Computed values

When In3RhCa2 [P6_3/mmc] is calculated with r²SCAN, the electric field gradient V_zz at In is -12.9 ×10²¹ V/m², the η of the EFG at In is 0.08, the size of the In NMR quadrupolar coupling C_Q is 241 MHz and the highest nuclear quadrupole resonance frequency of indium is 40.2 MHz.
When Sn3AgSe6 [R3] is calculated with r2SCAN+rVV10, the NN Ag–Se separation is 2.54 Å and the NN Sn–Se separation is 2.70 Å.
When YTlCs2Br6 [P2_1/c] is calculated with HSE, the theoretical smallest direct gap is 4.64 eV, the theoretical electronic band gap E_g with SOC included is 4.23 eV and the theoretical E_g^dir (with SOC) is 4.30 eV.
When Y2SnCl8 [C2/m] is calculated with r2SCAN+rVV10, the formation energy is -2.24 eV per atom.
We ran r2SCAN+rVV10 on V2NiTe6 [C2/m] and found that its ⟨q_Bader⟩(Ni) is 0.08 e, its ⟨q_Bader⟩(V) is 1.12 e and its ⟨q_Bader⟩(Te) is -0.39 e.
We ran r²SCAN on Hg3Cs4F10 [I4/mmm] and found that its NN Hg–F separation is 2.25 Å and its NN Cs–F separation is 2.94 Å.
When PtTe2I [C2/m] is calculated with r2SCAN+rVV10, the maximum ρλ over the transport axes is 22.1 ×10⁻¹⁶ Ω m².
When C2I2F4 [P2_1/c] is calculated with r2SCAN+rVV10, the electric field gradient V_zz at C is 2.76 ×10²¹ V/m², the η of the EFG at C is 0.95, the electric field gradient V_zz at I is 119 ×10²¹ V/m², the η of the EFG at I is 0.07, the size of the I NMR quadrupolar coupling C_Q is 1987 MHz and the highest nuclear quadrupole resonance frequency of iodine is 596 MHz.
When RhPuH5 [Immm] is calculated with r²SCAN, the formation energy is -0.44 eV per atom.
When Ge2SiAs3 [C2/m] is calculated with r2SCAN+rVV10, the Pugh's ratio B/G is 1.37, the longitudinal sound velocity is 3.73 km/s, the sound velocity v_T (shear mode) is 2.27 km/s, the Debye-averaged speed of sound is 2.50 km/s, the Debye temp. is 261 K and the minimum lattice contribution to the thermal conductivity is 0.56 W/(m·K).
When Pd7ScP2 [I4/mmm] is calculated with r²SCAN, the modulus of elasticity in shear is 53.6 GPa, the Young's modulus E is 145 GPa, the Poisson's ratio σ is 0.36, the volumetric mass density is 9.20 g cm⁻³, the K is 169 GPa and the universal elastic anisotropy index is 0.21.
We ran r2SCAN+rVV10 on the Mössbauer signal from 119Sn nuclei in Bi4SnY5 [I4/m] and found that its Sn isomer shift δ (vs. CaSnO3 or SnO2) is 1.93 mm/s, its Mössbauer quadrupole splitting of tin is -0.17 mm/s, its electric field gradient V_zz at Sn is 2.11 ×10²¹ V/m² and its η of the EFG at Sn is 0.00.
When Ta6CoSn2 [P-62m] is calculated with r²SCAN, the total magnetic moment per atom is 0.00 μB per atom.
We ran r2SCAN+U on Ag2NiF8 [P21/c] and found that its theoretical bandgap energy is 1.21 eV.
When Am2O2At [C2/m] is calculated with r²SCAN, the current spin polarisation P is 100 %.
We ran r2SCAN+U on CaLa2FeO6 [P-1] and found that its average Bader volume per Ca atom is 10.3 Å^3, its average Bader volume per La atom is 18.4 Å^3, its average Bader volume per Fe atom is 6.6 Å^3 and its average Bader volume per O atom is 12.5 Å^3.
When K4Er(P3O9)2Cl·3H2O [P63/m] is calculated with r²SCAN, the average Bader volume per K atom is 20.5 Å^3, the average Bader volume per Er atom is 12.1 Å^3, the average Bader volume per H atom is 1.8 Å^3, the average Bader volume per P atom is 2.9 Å^3, the average Bader volume per O atom is 16.3 Å^3 and the average Bader volume per Cl atom is 37.6 Å^3.
When V2IrPt8 [C2/m] is calculated with r²SCAN, the ⟨q_Bader⟩(V) is 1.38 e, the ⟨q_Bader⟩(Ir) is 0.09 e and the ⟨q_Bader⟩(Pt) is -0.36 e.
When SrMgSb2 [Pnma] is calculated with r2SCAN+rVV10, the absorptive part of the interband relative permittivity at 3 eV is 14 and the absorptive part of the interband relative permittivity at 5 eV is 8.5.
We ran r2SCAN+rVV10 on C12H8O3 [P-1] and found that its ⟨q_Bader⟩(C) is 0.24 e, its ⟨q_Bader⟩(H) is 0.08 e and its ⟨q_Bader⟩(O) is -1.18 e.
We ran r2SCAN+rVV10 on C30H12F6N2O2S4 [P-1] and found that its distance to the convex hull is 289 meV per atom, its cohesive energy per atom is 5.46 eV per atom and its volumetric mass density is 1.81 g cm⁻³.
We ran HSE on AmRb2Br6 [C2/m] and found that its theoretical smallest direct gap is 1.16 eV.
When TiTe [Pnma] is calculated with r²SCAN, the NN Ti–Te separation is 2.76 Å.
We ran r²SCAN on Y3Ir2PtZn3 [P-62m] and found that its NN Pt–Zn separation is 2.65 Å, its NN Ir–Zn separation is 2.72 Å and its NN Y–Ir separation is 2.90 Å.